Computed values

When InGa3As2P2 in Pm (2 + 2 superlattice) is calculated with GFN1-xTB (tight binding), the V/N is 23.6 Å3/atom.